First-principles data

triclinic C6H11AlCl2O (#2) was studied in r2SCAN+rVV10, where its electron density of states mass equals 2.9 m_e, its effective density of conduction states at 300 K equals 1.3e+20 per cm³, its distance to the next conduction band equals 0.32 eV, its hole mass equals 4.9 m_e, its hole density of states mass equals 9.3 m_e and its effective density of valence states at 300 K equals 7.1e+20 per cm³.